Simulation summary

Q: What does r²SCAN give for a Bi dopant on a Ca site in a sheet of CaMgSbI (1 in 8) (remark: doubtful: the moment doesn't fit the electron count, so bands are partly filled on this k-mesh)?
A: The net magnetic moment of the simulation cell (spin only) is 0.556 Bohr magnetons and the maximum site-projected spin moment is 0.221 Bohr magnetons.

Q: What does HSE give for IrRhZnSn (110) (No. 216) (11.0 Å film)?
A: The vacuum work function is 4.9 eV.

Task: estimate the mBEEF result for the (100) surface of NaBGeO4 (I-4) (12.1 Å film) (remark: doubtful: it includes the strain energy of another functional's geometry).
Answer: surface energy γ 1.5 J/m^2

Task: estimate the DFT-LDA result for ScTiPd6 (No. 123).
Answer: DOS near EF (about ±0.4 eV) 0.547 states/eV per atom

Task: estimate the HLE16 result for a N dopant on an O site (next to 1 Be) in K2BeO2 (No. 14) (1 in 16).
Answer: net magnetic moment of the simulation cell (spin only) 0.999 Bohr magnetons and maximum site-projected spin moment 0.718 Bohr magnetons

Q: What does GGA-PBEsol give for the neutral Sn vacancy in BaCuSn (No. 194) (24-atom cell, from the pure elements)?
A: The ΔEf is 1.9 eV.

Q: What does r²SCAN give for a Cd dopant on an Ag site (13-fold site) in TiAg2Cu3Al4 (No. 8) (1 in 6)?
A: The substitution energy E_sub is 0.4 eV.

Task: estimate the HSE12 result for a neutral Zr antisite on the Nb site in Zr3Nb2Ge3 (No. 193) (32-atom cell).
Answer: DOS near EF (about ±0.4 eV) 0.383 states/eV per atom

Q: What does r²SCAN give for MgCd2Hg2Te5 (No. 8)?
A: The a-axis length is 15.34 Å, the length of lattice vector b is 4.639 Å and the cell length c is 11.33 Å.

Task: estimate the SCAN+rVV10 result for TiIrZn2 (No. 11).
Answer: DOS near EF (about ±0.2 eV) 0.359 states/eV per atom

Task: estimate the r2SCAN+SOC result for a K dopant on a Sr site in BaSrMgTaO6 (No. 216) (1 in 4).
Answer: DOS near EF (about ±0.4 eV) 0.742 states/eV per atom

Q: What does HISS give for ordered Cd0.25Zn0.75Te (11-20) (No. 160) (8.7 Å film)?
A: The computed Eg (direct) is 2.837 eV.